DFT results

Sr₄CaCdPNBi₂ (P4mm, #99)
functional: r2SCAN meta-GGA
remark: doubtful: the cell and its end members may not have kept one structure
energy relative to the composition-weighted average of Sr₄CaCdN₂Bi₂ and Sr₄CaCdP₂Bi₂ in their P4/mmm forms: 19.82 meV atom⁻¹